Computed values

ZnIr₂Ni₅ [P4/mmm] / r²SCAN / volume: 11.9 Å³/atom